{"formula": "BiCu2Pd4O8", "sg": "I4/mmm", "xc": "r2SCAN", "magnetic moment per atom [μ_B/atom]": 0.20}
{"formula": "TlMnO(OH)3", "sg": "No. 5", "xc": "r²SCAN+rVV10", "magnetic moment per atom [μ_B/atom]": 0.00}
{"formula": "SrFe2O4", "sg": "No. 40", "xc": "PBE+U", "magnetic moment per atom [μ_B/atom]": 0.00}
{"formula": "Cu2HfTe3", "sg": "No. 12", "xc": "r²SCAN+rVV10", "magnetic moment per atom [μ_B/atom]": 0.00}
{"formula": "PtCOCl2", "sg": "I-4m2", "xc": "r²SCAN+D4", "magnetic moment per atom [μ_B/atom]": 0.00}
{"formula": "Fe2Ga5Ge", "sg": "No. 58", "xc": "r2SCAN", "magnetic moment per atom [μ_B/atom]": 0.12}
{"formula": "LiMnRhAs", "sg": "No. 216", "xc": "r2SCAN", "magnetic moment per atom [μ_B/atom]": 1.01}
{"formula": "WSCl4 (tungsten thiotetrachloride)", "sg": "No. 79", "xc": "PBE", "magnetic moment per atom [μ_B/atom]": 0.00}